DFT results

## the product complex of the gas-phase ligand exchange B(CH3)3 + BH3 → BH(CH3)2 + BH2CH3, singlet
PBE0-D3(BJ)//ωB97X-D3(BJ) results
remark: not checked against measurements
relative enthalpy ΔH at 298 K (isolated reactants taken as zero): -141.9 kJ/mol

## vacuum-separated ZrO2 (011) slab containing 8 cation planes and constructed from the non-centrosymmetric orthorhombic structure (space group Pca2_1), c as the polar axis, uptake of 1 H2O per surface plus transfer of 1 H⁺ from the positive to the negative surface, cell area 38 Å²
r2SCAN on r2SCAN+rVV10 geometries results
remark: not checked against measurements
surface formation energy (mean of both faces, relative to the crystal and free H2O at 0 K): 0.80 J/m2
energy measured from the monoclinic (P21/c) bulk and a reservoir of free H2O at 0 K: 287.2 meV per cation
bulk energy difference ΔE, parent phase minus monoclinic (P21/c) phase: 50.0 meV per cation

## monoclinic HfO2 (P21/c) alloyed with Ca and Nb at 3.12% and 6.25% of the metal sites, respectively, cell and ions relaxed to zero stress, single Hf29Nb2CaO64 SQS cell
r2SCAN+rVV10 results
remark: not checked against measurements
smallest pseudocubic lattice constant: 5.088 Å
second-longest pseudocubic lattice parameter: 5.186 Å
longest pseudocubic lattice constant: 5.257 Å

## N dangling bond (backed by three Ga) with O in place of the N near the interface of Al2SiO5 on GaN(0001), Al2SiO5/GaN interface 2, nitrogen-polar (000-1) orientation of the GaN, 1.2 Å into the GaN
TASK results
remark: one site in one model; one charge is only metastable; the same calculation in HSE06 missed its lab check
trap energy ET − EV for the +2/+1 transition, with respect to the GaN valence band: -0.59 eV

## SiH3⁺ formation by elimination of neutral SiH from gas-phase SiH3SiH⁺
ωB97M-V//ωB97X-D3(BJ) results
remark: not checked against measurements
dissociation energy at 0 K: 2.40 eV

## Si–C bond cleavage by aqueous HF2⁻ in the low-k organosilicate cluster model Si(CH3)3-CH3, explicit solvation by 3 further H2O, 1 mol dm⁻³ etchant, direct mechanism involving no adduct, as an alternative to the lowest route found
r2SCAN-D4/SMD//B3LYP-D4 results
remark: this method missed its lab check
Δ‡G at 25 °C (greatest increase from the reactants or any preceding local minimum): 194.3 kJ/mol

## CN* on Mo(111), A = 1.2 nm²
RPBE//rev-vdW-DF2 results
remark: the surface itself rearranges
adsorbate formation energy, averaged over all adsorbates at 11.6/nm², with respect to CH4(g), NH3(g) and H2(g): 2.25 eV
adsorbate formation energy, averaged over all adsorbates at 15.0/nm², with respect to CH4(g), NH3(g) and H2(g): 2.61 eV

## cyclo[CH2CH2CH2CH2CH2CH2] adsorbate on CsCl-type RuSi(110), Ru/Si-terminated
rev-vdW-DF2 results
max. C-C bond length (adsorbate): 1.53 Å

## a-Si3N4 with 4.3 NH2/nm² and 4.3 NH/nm², C6H6 adsorbed, supercell area of 1.16 nm²
rev-vdW-DF2//r2SCAN+rVV10 results
remark: not checked against measurements; one patch of a glass that a learned potential made; the slab has a lower form
molecular adsorption energy (negative if bound): -0.46 eV

## diffusion of the Co vacancy along the Σ3 (112)[1-10] symmetric tilt grain boundary in fluorite CoSi2
DFT (PBEsol) results
remark: not checked against measurements
migration energy barrier in the [1-10] direction: 1.59 eV
migration energy barrier in the [11-1] direction: 3.46 eV
lowest-direction migration energy relative to bulk: -0.97 eV
migration barrier in the easiest direction minus the bulk's, plus the segregation energy: -1.74 eV

## amorphous InGaZnO4 (cooled at 3 K/ps), O atom (bonded to 2 In and 1 Zn at 1.93 to 2.06 Å), defect-free, quenched sample 1
LAK on r2SCAN geometries results
remark: such values missed their lab check; a learned potential made the glass
NQCC C_Q for ¹⁷O: 4.64 MHz

## clean GaN(10-10) surface with one substitutional scandium atom at the nearest like top-layer site not directly bonded to the reacting site, reaction NH3(g) → NH2* + H* (dissociative adsorption; NH2 goes to the Ga atom and H to the N atom) at two bonded surface atoms (bare Ga and bare N), surface supercell of 1.32 nm²
ωB97M-V//r2SCAN+rVV10 results
remark: r2SCAN+rVV10 missed its lab check on barriers
saddle-point energy relative to the separated reactants: -0.56 eV
backward reaction barrier: 2.38 eV

## the intermediate in the aqueous cleavage of the Ga-As bond of GaCl2(H2O)-AsH2 (a cluster model of GaAs) by water, 3 further explicit waters, in pure water, hydrolysis; at this point: with the bond whole and no new group other than water on the metal
B3LYP-D4/C-PCM results
Ga–As distance to the leaving group: 2.484 Å

## clean (110) facet of W, full inhibitor layer of trichloro(propyl)silane (bound by Si(nPr)Cl3 → SiC3H7* + 3 Cl*), 1.48 nm² supercell, coverage of 1.3 molecules/nm²
rev-vdW-DF2//r2SCAN+rVV10 results
remark: r2SCAN+rVV10 missed its lab check on layers' densities and losses
mean reaction energy, ΔE_rxn, per molecule: -4.85 eV
re-adsorption reaction energy of the least strongly bound molecule: -4.92 eV

## oxygen vacancy near the a-SiO2/a-InGaZnO4 interface (model 2), at a depth of 1.2 Å in amorphous InGaZnO4 from interface 1, with 1 In and 2 Zn nearest neighbors
hybrid DFT (HSE06) results
remark: one site in one model; one charge is only metastable; the defect moves or rebonds away from this site; a nearby site is lower; not converged with the cell's size; a lower structure may be missing; this method missed its lab check; includes rebonding
ε_vert(+1→+2) − E_VBM(a-InGaZnO4): 1.24 eV
mass-weighted distortion ΔQ (+2/+1): 11.6 amu^½ Å

## OH-terminated amorphous HfO2 (6.7 OH nm⁻²), reaction O-H* + Hf(NMe2)4 → O-Hf(NMe2)3* + HNMe2 (Hf(NMe2)4 = tetrakis(dimethylamido)hafnium) at a full inhibitor layer of 1,2,4-triazole (bound by triazole + OH* → C2H2N3* + H2O; 4.2 per nm²), less one molecule per cell,, supercell area of 1.19 nm²
optB88-vdW//r2SCAN+rVV10 results
remark: not checked against measurements; one patch of a glass that a learned potential made
final-state energy with products adsorbed, relative to reactants at infinite separation: -1.83 eV
reaction energy from the separated reactants to the separated products: -1.43 eV

## gas-phase electron-impact dissociative ionization e + Ru(C2H4)(CO) → Ru(C2H4)⁺ + CO + 2e
CCSD(T)//ωB97X-D3(BJ) results
remark: not checked against measurements; a large triples correction; a ground state's spin is unsure
thermodynamic threshold energy at 0 K: 8.92 eV

## H/Cu(110) with 11.2 H atoms nm⁻² adsorbed on the originally clean surface, reaction H(g) → H(surface), cell area 0.72 nm²
rev-vdW-DF2//r2SCAN+rVV10 results
remark: r2SCAN+rVV10 missed its lab check
average ΔE of reaction over the coverage range from zero to the present coverage: -2.60 eV

## gas-phase dissociative electron attachment e⁻ + Si(OH)2(OMe) → Si(OH)2 + OCH3⁻
ωB97M-V//ωB97X-D3(BJ) results
remark: not checked against measurements
thermodynamic threshold energy at 0 K: 1.16 eV

## GaAs (gallium arsenide) in F-43m, #216, substitutional Sn on the As site at the (111) extrinsic stacking fault, charge state -1
PBEsol on rescaled r2SCAN geometries (VASP) results
remark: not checked against measurements; uncertain by about 0.005 eV from the potential step across the fault
dopant segregation energy at the site closest to the fault plane, taken from the side of the polar fault with the lower dopant energy, negative values meaning segregation is favored: 0.006 eV
dopant segregation energy at the most favorable site near the fault, taken from the side of the polar fault with the lower dopant energy, negative values meaning segregation is favored: -0.005 eV

## amorphous SiO2 with a surface OH density of 4.1 nm⁻², I atom (bonded to Hf; I-Hf 2.69 Å; one of 2 alike) of intact adsorbed HfI4, 0.69 nm⁻² coverage
r2SCAN+rVV10 results
remark: one small patch, and a learned potential made the glass; the surface is metastable, as it has a lower form
vertical position with respect to the top non-H surface atom prior to adsorption: 1.8 Å

## acid dissociation [Sn(OH)3(H2O)3]⁺ ⇌ [Sn(OH)4(H2O)2] + H⁺ in water
PBE0-D3(BJ)/SMD//B3LYP-D4 with no outer waters and a literature proton hydration energy results
remark: the same calculation in ωB97M-V/SMD missed its lab check; the method's mean absolute error on like measurements is 4.1 log units
pKa (25 °C): 1.5

## Si(100)-(2×1):Cl with one Cl on each dimer atom, etch step (*Ge)SiCl3 + HCl(g) → *GeH + SiCl4(g) (HCl breaking the last Si-Ge back bond; once the site has reacted with 2 Cl2; Ge in place of two of the site's Si neighbours), cell area 1.18 nm²
RPBE//r2SCAN+rVV10 results
remark: not checked against measurements; includes the strain of a crowded layer
initial-state adsorption energy E_ads (negative values indicate binding): 0.05 eV

## amorphous In-Ga oxide (In:Ga = 3:1), In atom (neighbours O at 2.07, 2.14, 2.20, 2.21 and 2.27 Å; H at 1.83 Å; nearest metal In at 3.04 Å; 1.83 Å from the defect) at an O vacancy holding two H (charge 0; as two H on metals; the missing O was bonded to 3 In; nearest metals In at 1.9 Å, In at 2.1 Å, In at 2.1 Å, In at 3.7 Å and In at 3.7 Å)
HSE06 ΔSCF on r2SCAN geometries results
remark: not checked against measurements; a learned potential made the glass
In 3d BE shift vs. mean In BE of the defect-free film: -0.39 eV

## amorphous In-Ga oxide (In:Ga = 1:2), O atom (bonded to 2 In and 2 Ga at 1.88 to 2.39 Å), defect-free, quenched sample 1
HSE06 on r2SCAN geometries results
remark: such values missed their lab check; a learned potential made the glass
NQCC C_Q for ¹⁷O: -2.80 MHz

## metathesis reaction HfF4 + SiH2Cl2 → HfClF3 + SiH2ClF in the gas phase
CCSD(T)//ωB97X-D3(BJ) results
remark: not checked against measurements; its basis overbinds saddles with such heavy atoms, so the barrier is probably too low
activation enthalpy at 298 K relative to the separated reactants on the singlet surface: 27.7 kJ/mol

## amorphous In-Ga-O with In:Ga = 1:5, Ga atom (bonded to 5 O at 1.91 to 2.07 Å), pristine structure from quench run 1
LAK on r2SCAN geometries results
remark: such values missed their lab check; a learned potential made the glass
gallium-71 quadrupolar coupling C_Q: 15.5 MHz

## Bi2Te3-type indium(III) telluride, r2SCAN-relaxed structure
PBEsol + Boltzmann transport with a constant relaxation time results
remark: the same calculation in r2SCAN missed its lab check on Hall coefficients for a constant mean free path; without dispersion, so weakly bound layers or chains may lie too far apart; so anisotropic that a polycrystal's value can lie far from the mean
low-field Hall coefficient R0 for H ∥ a at T = 295 K: -28.7 ×10⁻¹⁰ m³/C
ordinary part of the weak-field Hall coefficient at 295 K for H//c (RH < 0 if electron-like): -33.5 ×10⁻¹⁰ m³/C
direction-averaged initial slope dρ_H/dB of the ordinary Hall resistivity at 295 K (negative if electron-like): -30.3 ×10⁻¹⁰ m³/C

## gas-phase dissociative ionization e⁻ + SiCpCl3 → SiCl3 + Cp⁺ + 2 e⁻
r2SCAN-D4//ωB97X-D3(BJ) results
remark: not checked against measurements
thermodynamic threshold energy at 0 K: 11.09 eV

## unsupported (112) nanosheet comprising 8 cationic layers of t-Hf0.5Zr0.5O2 (P42/nmc), indexed with a = 3.6 Å, b = 3.6 Å, c = 5.2 Å, Hf and Zr on alternating planes, each surface with 3 NH in place of O per 37 Å²
r2SCAN+rVV10 results
remark: not checked against measurements
absolute in-plane polar displacement of the cations with respect to the anions at mid-film: 0.066 Å
out-of-plane polar displacement of cations relative to anions at the film centre (magnitude): 0.000 Å

## gas-phase CH3OH activation by Rh(acac)(CO) via oxidative addition to form RhH(CH3O)(acac)(CO), acac: acetylacetonate
PW6B95-D3(BJ)//ωB97X-D3(BJ) results
remark: the same calculation in ωB97M-V missed its lab check on activation energies
activation enthalpy at 298 K relative to the separated reactants on the singlet surface: 15.7 kJ/mol

## a-InGaZnO (In:Ga:Zn = 3:1:1), In atom (bonded to 6 O; 3.94 Å from the defect) at interstitial H (charge +1; as a hydroxyl; nearest metals Zn at 2.4 Å, Zn at 2.4 Å, In at 2.6 Å, Zn at 2.8 Å and Zn at 2.9 Å)
DFT (r2SCAN) results
remark: not checked against measurements; a learned potential made the glass; without the cell's charged background, about 0.2 eV higher per unit of positive charge; with the core hole its sign may differ
initial-state chemical shift of the In 1s binding energy from its mean in the defect-free film: 0.07 eV
defect-induced initial-state shift in the In 1s binding energy of the same atom: 0.02 eV